crystal & space group & experimental value & functional & convex hull distance ΔE$_{hull}$ [meV/atom] & cohesive energy (E$_{coh}$) [eV atom⁻¹] & crystallographic density D$_{x}$ [g/cc] \\
\hline
hexagonal ZIS & P$\bar{3}$m1, No. 164 & ZnIn2S4 ((III)a layered polytype, R3m): density 4.42 g/cm³ & r2SCAN+rVV10 & 83 & 3.51 & 4.34 \\
Sr2Al(CO3)F5 & P21/c & density 3.86 g/cm³ (stenonite, monoclinic) & DFT-r2SCAN & 0.0 & 5.72 & 3.85 \\